1. Cr2TiO4 (C2/c), Ga substituting for Ti, 1 in 4: DFT (r2SCAN) (remark: doubtful) net spin moment of the cell 0.000 μB, largest spin moment on one atom 3.099 μB
2. NiSiO<sub>3</sub> (nickel metasilicate) (C2/c), (001) facet, 9.7 Å slab: BEEF-vdW (remark: doubtful: the cells may differ in a second way, such as a distortion that only some of them made, so their differences needn't come from the stated change) electron affinity 6.01 eV